Calculated properties

[r2SCAN] Σ17 (410)[001] symmetric tilt grain boundary in bcc W: smallest distance between two W atoms = 2.58 angstrom